Computed values

| compound | space group | case | theory | remark | result |
|---|---|---|---|---|---|
| KLaZrSnO6 | I-4 | - | MACE-MPA-0 (machine-learned potential) | - | ω_max(Γ) of the simulation cell 708.0 cm^-1 |
| geikielite (MgTiO3) | R-3 | Fe substituting for Ti, 1 in 8 | r²SCAN+rVV10 | doubtful: the run may have ended in a false, metastable or unconverged electronic or spin state | net spin magnetization integrated over the cell 4 μB; largest atomic spin magnetic moment 3.328 μB |
| Sr₂CaPt₇Si₂ | No. 12 | neutral Si vacancy, 36-atom cell | r²SCAN | - | mean density of states in a window of roughly ±0.4 eV centred on E_F 0.319 states/eV per atom |
| Cd₄Hg₂Se₃Te₃ | No. 156 | Ag-on-Hg substitution (next to 1 Se and 3 Te), 1 in 6 | PBEsol | doubtful: the moment doesn't fit the electron count, so bands are partly filled on this k-mesh | net spin magnetization integrated over the cell 0.550 μB; largest atomic spin magnetic moment 0.058 μB |
| Ta₈CuAuAl₂ | No. 89 | - | PET-MAD-S 1.6 (machine-learned potential) | - | atomic volume 17.0 Å^3/atom |
| Li₂InAlSe₄ | No. 121 | - | r²SCAN | - | unit-cell parameter a 5.690 angstrom; c-axis length 12.08 angstrom |
| ZnPbS₂ | No. 123 | - | RPA@r²SCAN | - | mixing enthalpy with respect to Fm3̄m PbS and Fm3̄m ZnS 235.0 meV per atom |
| NbRu3Al2 | P4/mmm | neutral Al vacancy, 24-atom cell, from the pure elements | r²SCAN | - | defect formation enthalpy ΔH_f 4.52 eV |